DFT results

Task: estimate the r²SCAN result for a neutral O monovacancy in trigonal TiMn2O6 in P-31m, No. 162 (27 atoms per supercell) (remark: not the ground state).
Answer: mean outward shift of the defect site's first shell of neighbours 0.135 Å and largest shift of a host atom 0.250 Å